Calculations on Tm3NiGe5 in R32 with PBE yield a ΔEf of -0.58 eV per atom.
Calculations on B2 TiZn in Pm-3m with PBE yield a volume per atom of 15.6 Å3/atom.